{"formula": "CoAgTe4", "sg": "P2/m", "case": "P = 0.5 GPa", "xc": "PBEsol", "lowest optical phonon at the zone centre (negative if imaginary) [cm⁻¹]": 64.79}
{"formula": "YScS3", "sg": "C2/m", "xc": "DD-r2SCANH", "calculated band gap [eV]": 3.03}
{"formula": "chalcopyrite ZnSnP2", "case": "P = 3 GPa", "xc": "r2SCAN", "lattice constant a [Å]": 5.577, "lattice constant c [Å]": 11.19, "density [g/cm³]": 4.697, "mean distance to the nearest neighbour [Å]": 2.383, "shortest distance from P to its first shell of neighbours [Å]": 2.346, "longest distance from P to its first shell of neighbours [Å]": 2.493, "experiment": "ZnSnP2 (chalcopyrite, I-42d) at ambient pressure: a = 5.65, c = 11.3 Å (298 K), density = 4.52 g/cm³ (298 K, X-ray)"}
{"formula": "CuAu-type NbIr", "xc": "r2SCAN", "calculated band gap [eV]": 0.00, "experiment": "NbIr (phase not stated): band gap = 0 eV (a metal, no gap)"}
{"formula": "FeN2", "sg": "Pnnm", "xc": "LDA", "volume [Å³ per atom]": 7.2}
{"formula": "Ni3Zn3Ge", "sg": "R-3m", "xc": "rev-vdW-DF2", "volume [Å³ per atom]": 13.3}
{"formula": "FePtNi2N", "sg": "P4/mmm", "xc": "HSE06", "remark": "not the ground state; doubtful", "volume [Å³ per atom]": 11.5}
{"formula": "wurtz-stannite Cu2CdSiSe4", "case": "uniaxial strain ε = +1% along [100]", "xc": "PBEsol", "volume [Å³ per atom]": 22.0}
{"formula": "Zr2Pt2GaSb", "sg": "I-42d", "xc": "r2SCAN+rVV10", "energy of formation [eV per atom]": -1.13}
{"formula": "Li2Cd2PSb", "sg": "R3m", "xc": "PBEsol", "bulk modulus [GPa]": 50}
{"formula": "Co2SiGe2", "sg": "P-3m1", "xc": "SevenNet-l3i5 (machine-learned potential)", "energy of formation [eV per atom]": -0.26}
{"formula": "Ag3AlGa2O6", "sg": "C2/m", "case": "uniaxial strain ε = +2% along [001]", "xc": "LDA (VWN)", "calculated band gap [eV]": 0.90}
{"formula": "C2HgN2", "sg": "I-42d", "case": "at 1 GPa", "xc": "r2SCAN+D3(BJ)", "change in volume [%]": -6.955}
{"formula": "SrPdSi3", "sg": "I4mm", "xc": "PET-OMAD-S (machine-learned potential)", "volume [Å³ per atom]": 18.2}
{"formula": "CdSnAsSb", "sg": "R3m", "case": "uniaxial strain ε = +1.5% along [0001]", "xc": "HSE06", "volume [Å³ per atom]": 32.0}
{"formula": "A-La2O3", "case": "uniaxial strain ε = +2% along [1-100]", "xc": "vdW-DF-cx", "energy relative to the unstrained cell [meV/atom]": 2.121, "uniaxial stress, positive in tension [GPa]": 2.064}
{"formula": "SnHfSi2O8", "sg": "Cmmm", "case": "on the lattice of SnGeSi2O8", "xc": "r2SCAN+rVV10", "calculated smallest direct gap [eV]": 4.337}
{"formula": "Mg2Cd2ZnS5", "sg": "I-4m2", "xc": "PBEsol", "static permittivity": 8.3}
{"formula": "Li2MnSnSe4", "sg": "I-4", "case": "+1.5% biaxial strain in the (001) plane", "xc": "SCAN", "largest spin moment on one atom [μB]": 4.395}
{"formula": "TaNiSi", "sg": "F-43m", "case": "P = 5 GPa", "xc": "r2SCAN", "lowest optical phonon at the zone centre (negative if imaginary) [cm⁻¹]": 248.6}
{"formula": "In5P4Sb", "sg": "R3m", "xc": "r2SCAN", "remark": "doubtful", "mean lattice thermal conductivity at 300 K [W/(m K)]": 15.41, "lattice thermal conductivity along the c axis at 300 K [W/(m K)]": 9.186, "mean lattice thermal conductivity at 300 K with a single isotope of each element [W/(m K)]": 15.48}
{"formula": "Sr2MgSb2", "sg": "Cmc21", "xc": "DD-r2SCANH", "calculated band gap [eV]": 1.72}
{"formula": "CeAu2Si2", "sg": "I4/mmm", "xc": "r2SCAN", "net moment [μB per atom]": 0.20}
{"formula": "MoAu5", "sg": "Cmmm", "xc": "EAM (force field)", "remark": "not the ground state", "bulk modulus [GPa]": 157}
{"formula": "BeHgMg2Te4", "sg": "R3m", "xc": "r2SCAN", "density [g/cm³]": 5.094, "mean distance to the nearest neighbour [Å]": 2.675, "lattice constant a [Å]": 4.430, "lattice constant c [Å]": 44.22, "mean distance from the Te site to its first shell of neighbours [Å]": 2.728}
{"formula": "Nb3AsP2", "sg": "P-6m2", "xc": "PBEsol", "remark": "without LO-TO splitting", "top optical phonon [cm⁻¹]": 393}
{"formula": "ZnSe", "sg": "R3m", "xc": "r2SCAN", "static permittivity": 9.3, "experiment": "ZnSe (F-43m): static permittivity = 9.1 (clamped)"}
{"formula": "Ga2Al2AsSb3", "sg": "Cm", "case": "on the lattice of Ga2Al2PSb3", "xc": "PBEsol", "remark": "without LO-TO splitting", "top optical phonon [cm⁻¹]": 342}
{"formula": "RaMgPH", "sg": "P3m1", "case": "under biaxial strain of +1% in the (0001) plane, other dimensions fixed", "xc": "PBEsol", "lowest optical phonon at the zone centre (negative if imaginary) [cm⁻¹]": 120.1, "mean electronic relative permittivity": 7.978, "long-wavelength refractive index (mean over directions)": 2.825}
{"formula": "CsLiPtF6", "sg": "P312", "xc": "PET-OMAD-S (machine-learned potential)", "volume [Å³ per atom]": 17.7}
{"formula": "VIrCo", "sg": "P6_3/mmc", "case": "-1.5% equibiaxial strain in (0001)", "xc": "PBEsol", "volume [Å³ per atom]": 11.9}
{"formula": "CsSrH2F", "sg": "P4/mmm", "xc": "OFR2", "volume [Å³ per atom]": 21.8}